First-principles data

crystal & space group & method & remark & result \\
\hline
FeAsO$_{4}$ & #74 & r²SCAN+U & - & bulk modulus B 95 GPa \\
Bi$_{2}$TeSI$_{2}$ & #6 & r²SCAN+rVV10 & - & electron occupation of the 6s subshell per bismuth atom 2.0; centre of gravity of the occupied Bi 6s states with respect to the top of the valence band -10.13 eV; electron occupation of the 6p subshell per bismuth atom 2.4; electron occupation of the 5s subshell per tellurium atom 1.9; centre of gravity of the occupied Te 5s states with respect to the top of the valence band -10.03 eV; electron occupation of the 5p subshell per tellurium atom 4.3 \\
ZrCu4Ga & F-43m & DFT (r2SCAN) & - & ħω_p (intraband, unscreened) 3.96 eV; energy of the lowest plasmon mode 14.43 eV; plasmonic quality factor −ε$_{1}$/ε$_{2}$ at 633 nm 0.51; solar absorptance of an opaque sample 34 %; fraction of daylight transmitted by a 10-nm-thick film 16 %; mean interband ε″ (800–2500 nm) 37 \\
Fe6NiPt & Cmmm & DFT (r2SCAN) & - & theoretical band gap in the presence of spin-orbit coupling 0.00 eV \\
SrCdGeS$_{4}$ & #40 & r²SCAN+rVV10 & - & bulk modulus B 42 GPa \\
UScTc$_{2}$ intermetallic & #123 & DFT (r2SCAN) & - & Drude plasma energy ħΩ_p 4.78 eV; root-mean-square Fermi velocity 4.36 ×10⁵ m/s; product of electrical resistivity ρ and carrier mean free path λ 10.5 ×10⁻¹⁶ Ω m²; min. plasma freq. 4.72 eV; largest principal value of ω$_{p}$ 4.89 eV; ρ × λ (best axis) 9.97 ×10⁻¹⁶ Ω m² \\
Ba3YIrO6 & R-3c & DFT (r2SCAN) & - & electron occupation of the 2p subshell per oxygen atom 5.1; centre of gravity of the occupied O 2p states with respect to the top of the valence band -3.24 eV \\
Pt$_{9}$GaSn$_{2}$ intermetallic & #123 & DFT (r2SCAN) & - & Bader partial charge averaged over Pt sites -0.39 e; Bader partial charge averaged over Ga sites 0.99 e; Bader partial charge averaged over Sn sites 1.25 e \\
La$_{3}$AuZn$_{2}$ intermetallic & #123 & DFT (r2SCAN) & - & interband contribution to ε$_{2}$ at 3 eV 7.2; interband contribution to ε$_{2}$ at 5 eV 7.9 \\
rhodium indium carbide Rh$_{3}$InC & #221 & DFT (r2SCAN) & - & L* (CIELAB colour) 78; CIELAB red-green coordinate a* 6; b* value 0.00; CIELAB chroma C* 6 \\
C$_{10}$H$_{9}$BrClNO$_{2}$ & #4 & hybrid DFT (HSE06) & - & theoretical E$_{g}$ 4.91 eV \\
Li2SrGeO2S2 & C2 & DFT (r2SCAN) & - & main component V$_{zz}$ of the EFG tensor at Li -0.30 ×10²¹ V/m²; quadrupole asymmetry parameter for lithium 0.71; absolute value of eQV_zz/h at the lithium nucleus 0.291 MHz; Li NQR frequency ν$_{NQR}$ (highest line) 0.157 MHz; main component V$_{zz}$ of the EFG tensor at Sr -9.87 ×10²¹ V/m²; quadrupole asymmetry parameter for strontium 0.33 \\
YVFe11 & Imm2 & DFT (r2SCAN) & metallic, and in good metals electrons carry most of the heat & K/μ 1.83; longitudinal wave speed c$_{L}$ 5.86 km s⁻¹; shear-wave speed c$_{s}$ 3.30 km s⁻¹; average sound speed v$_{avg}$ 3.67 km s⁻¹; Θ$_{D}$ 461 K; glass limit of κ$_{lat}$ 1.2 W m⁻¹ K⁻¹ \\
CrGeTe4 & Imma & r²SCAN+rVV10 & - & Drude plasma energy ħΩ_p 2.73 eV; root-mean-square Fermi velocity 3.79 ×10⁵ m/s; product of electrical resistivity ρ and carrier mean free path λ 27.9 ×10⁻¹⁶ Ω m²; min. plasma freq. 2.43 eV; largest principal value of ω$_{p}$ 3.23 eV; ρ × λ (best axis) 21.3 ×10⁻¹⁶ Ω m² \\
barium rhodium silicide BaRh$_{2}$Si$_{2}$ & #14 & DFT (r2SCAN) & - & Drude plasma energy ħΩ_p 2.30 eV; root-mean-square Fermi velocity 3.58 ×10⁵ m/s; product of electrical resistivity ρ and carrier mean free path λ 35.2 ×10⁻¹⁶ Ω m²; min. plasma freq. 1.48 eV; largest principal value of ω$_{p}$ 3.30 eV; ρ × λ (best axis) 18.2 ×10⁻¹⁶ Ω m² \\
Ir4Ge5 & P-4c2 & r²SCAN shifted to the HSE06 gap & - & long-wavelength index of refraction 4.93; ε$_{∞}$ 24.3; n at 589 nm 4.82; long-wavelength Δn 0.129; birefringence at 589 nm 0.506; E$_{onset}$ (direct absorption, α = 1/μm) 0.49 eV \\
Y$_{2}$Ni$_{2}$Pt$_{5}$Ga intermetallic & #127 & DFT (r2SCAN) & - & magnitude of the Ni spin magnetic moment with spin-orbit coupling 0.24 μB; spin contribution to the total magnetic moment with SOC 0.57 μB per formula unit \\
FrHCl$_{2}$ & #71 & r²SCAN+rVV10 & - & electron band mass 0.44 m_e \\
lanthanum nickel phosphide LaNi$_{5}$P$_{3}$ & #63 & DFT (r2SCAN) & metallic, and in good metals electrons carry most of the heat & K/μ 2.23; longitudinal wave speed c$_{L}$ 6.19 km s⁻¹; shear-wave speed c$_{s}$ 3.28 km s⁻¹; average sound speed v$_{avg}$ 3.67 km s⁻¹; Θ$_{D}$ 460 K; glass limit of κ$_{lat}$ 1.3 W m⁻¹ K⁻¹ \\
monoclinic KClO$_{3}$ & #11 & DFT (r2SCAN) & - & C$_{46}$ 1.9 GPa \\
rubidium lanthanum indium chloride RbLaIn$_{2}$Cl$_{6}$ & #146 & r²SCAN+rVV10 & - & E(VB) − E(VB−1) 0.22 eV \\
La3CuSnSe7 & P63 & r²SCAN+rVV10 & - & dE_g/dP 0.3 meV/GPa; theoretical derivative of the band gap with respect to ln V -0.02 eV; theoretical slope of the minimum direct gap vs. ln(V/V$_{0}$) -0.12 eV; B 54.5 GPa \\
RbCr(CO$_{3}$)$_{2}$ & #148 & r²SCAN+U & - & Bader partial charge averaged over Rb sites 0.90 e; Bader partial charge averaged over Cr sites 1.98 e; Bader partial charge averaged over C sites 2.38 e; Bader partial charge averaged over O sites -1.27 e \\
Zr$_{4}$Nb$_{2}$C$_{3}$Bi$_{3}$ & #15 & DFT (r2SCAN) & - & Nb–C nearest-neighbor distance 2.24 Å; Zr–C nearest-neighbor distance 2.32 Å; Zr–Bi nearest-neighbor distance 3.07 Å \\